First-principles data

Q: What does r2SCAN give for the Nb2Be17(01-11) surface in R-3m?
A: The E_surf is 2.73 J/m2.

Q: What does r2SCAN give for a neutral O vacancy in MgTa2O6 in Pbcn?
A: The change in net spin moment caused by a single vacancy is 0.00 Bohr magnetons.

Q: What does r2SCAN give for FeIr2 in Immm?
A: The average volume per atom is 13.6 Å³/atom.

Task: estimate the r2SCAN result for the (21-30) surface of LaRh3Ga2 in P6/mmm.
Answer: WF 3.47 eV

Q: What does r2SCAN give for UHfN2 in R-3m?
A: The average volume per atom is 13.1 Å³/atom.

Task: estimate the r2SCAN result for the La2GaTe(010) surface in Cmcm.
Answer: E_surf 0.32 J/m2

Task: estimate the r2SCAN result for the Fe5Ni7(113) surface in P4/mmm (remark: on (113), next to Ni, at a higher saddle than the lowest, with the bond at 1.09 Å).
Answer: r2SCAN saddle-point energy for H2 dissociation -0.36 eV

Q: What does r2SCAN give for Y4ZrN5 in Immm?
A: The elastic shear modulus is 139 GPa and the Young's modulus E is 335 GPa.

Q: What does optB86b-vdW give for ScSF in Pmmn?
A: The magnetic moment is 0.00 μ_B/atom.

Task: estimate the r2SCAN result for the Zr4CuO2(131) surface in Cmcm.
Answer: E_surf 1.72 J/m2

Task: estimate the r2SCAN result for the TaNb3(100) surface in Fm-3m.
Answer: E_surf 2.51 J/m2

Task: estimate the r2SCAN, Reuss's bound at 300 K result for YZrNi8B2 in P6/mmm.
Answer: BR (300 K, r2SCAN) 179.2 GPa

Task: estimate the r2SCAN result for the neutral O vacancy (V_O) in Na2Pd3O4 in Immm (O-rich).
Answer: formation energy E_f 3.05 eV

Task: estimate the r2SCAN result for MnRuSn4 in I422.
Answer: equilibrium crystal shape (ECS) elongation 1, flatness of the Wulff construction 1.02, surface energy weighted by Wulff facet area fractions 0.805 J/m2, 5 nm particle formation energy 0.061 eV/atom and ECS sphericity 0.93

Q: What does r2SCAN give for AgCuCdSiS4 in Pc?
A: The density ρ is 4.43 g/cm^3, the energy relative to competing phases is 4 meV atom⁻¹ and the E_coh is 3.64 eV/atom.

Q: What does QSGW give for BaSr3Bi2O in I4mm?
A: The theoretical electronic band gap is 1.96 eV.